First-principles data

N adsorbed on clean Al(111), coverage 10.9 nm⁻², 0.83 nm² surface cell by r2SCAN+rVV10 (remark: a rebuilt layer, which a real surface needn't reach; from a provisional projection) => mean N-Al ICOHP for added N bonded to 3 Al -6.64 eV, avg. N-Al bond order from ICOBI, added N on 3 Al 0.79